HfO2 (Pca2_1, #29), Y on the Hf site paired with Y on the Hf site, charge state -1, total spin 1/2, approximate point group C1 | PBEsol on HSE06 geometries (remark: this charge is never the stable one; the electron may be partly the host's own) | total hafnium spin population -0.03 electrons | total oxygen spin population 1.03 electrons | total yttrium spin population 0.00 electrons